DFT results

Compound  Symmetry  System  Functional  Remark  Result
GeSiN$_2$O  P2$_1$  -  GGA-PBEsol  -  lattice parameter along the a axis 5.373 Å; length of lattice vector b 4.988 Å; cell length c 5.389 Å; theoretical density 3.725 g/cm3; mean nearest-neighbor separation 1.699 Å; conventional unit cell angle β 116.7 deg
ordered WS$_{0.5}$Se$_{1.5}$  P2/m  +2% biaxial strain in the (001) plane  GW (G0W0@PBE)  -  calculated energy band gap 1.1 eV
ordered Sn$_{0.125}$Ge$_{0.875}$  Cm  +4.5% shear strain between [010] and [100]  TPSS  -  electronic DOS in a window of about ±0.2 eV centered on the Fermi energy 0.042 states/eV per atom; E$_{strained}$ − E$_{unstrained}$ 5.221 meV/atom; tangential stress 1.465 GPa
ordered Ta$_{0.5}$Nb$_{0.5}$O$_2$  Cmmm  at 20 GPa  LAK  -  calculated energy band gap 0.0 eV
RbO  F-43m  -  r²SCAN  -  volume per atom 31 Å³ per atom
Ti2Pt2SiGe  P-4m2  -0.8% biaxial strain in the (001) plane  PET-OMat-S (machine-learned potential)  -  E$_{strained}$ − E$_{unstrained}$ 1.331 meV/atom; average in-plane normal stress (+ tensile, − compressive) -1.532 GPa
Na$_2$SnWO$_6$  R-3  -  PET-OMat-S+D3(BJ) (machine-learned potential)  -  volume per atom 12 Å³ per atom
wurtzite CdTe  -  +2% biaxial strain in the (0001) plane  Stillinger-Weber (force field)  -  minimum optical phonon frequency ω$_{min}$ at the Γ point (imaginary modes negative) 47.42 cm⁻¹
PtPbSeTe  P4/mmm  -  PET-OMAD-S (machine-learned potential)  -  volume per atom 24 Å³ per atom
Cr$_3$InN  Pm-3m  -  DFT-LDA  -  bulk elastic modulus 264 GPa
Pt$_3$Hg  Pm-3m  -  PET-OMAD-S (machine-learned potential)  without LO-TO splitting  maximum zone-center phonon frequency (no LO-TO splitting) 174 cm⁻¹
ordered Sn$_{0.2}$Ge$_{0.1}$Si$_{0.7}$  R3m  +3% biaxial strain in the (0001) plane  PET-OMAD-S (machine-learned potential)  -  volume per atom 24 Å³ per atom
ordered Ga$_{0.5}$Al$_{0.5}$P  R3m  +1.2% shear strain between [0001] and [1-100]  GGA-PBEsol  -  mean nearest-neighbor separation 2.294 Å; distance from aluminum to the closest atom in its first coordination shell 2.375 Å; maximum first-shell bond length around aluminum 2.507 Å
Ga3N2As  P3m1  +1% biaxial strain in the (0001) plane  r²SCAN  -  electronic DOS in a window of about ±0.2 eV centered on the Fermi energy 0.080 states/eV per atom; E$_{strained}$ − E$_{unstrained}$ 2.381 meV/atom; average in-plane normal stress (+ tensile, − compressive) 2.589 GPa
akimotoite (MgSiO$_3$)  -  -  SevenNet-l3i5+D3(BJ) (machine-learned potential)  -  total energy with respect to the Ibam structure -10.39 meV/atom
ordered W$_{0.75}$Mo$_{0.25}$S$_2$  Pmm2  +1.6% biaxial strain in the (010) plane, other dimensions held  PBE+D3(BJ)  -  mean nearest-neighbor separation 2.415 Å; distance from tungsten to the closest atom in its first coordination shell 2.409 Å; maximum first-shell bond length around tungsten 2.418 Å